DFT results

Compound, Space group, Functional, Remark, Formation energy [eV/atom]
NaCuF₂, "R3̄m, rhombohedral", SevenNet-l3i5 (machine-learned potential), -, -2.0
As₄S₅, "P2₁, monoclinic", optB86b-vdW, doubtful: it includes the strain energy of another functional's geometry, -0.2